DFT results

[ωB97M-V with measured sublimation enthalpies] net deposition reaction MoBr4 (g) + 3⁄2 H2 (g) -> Mo (s) + 1⁄2 Br2 (g) + 3 HBr (g) (remark: this method missed its lab check): change in enthalpy on reaction, ΔH, at 298 K = 0.21 eV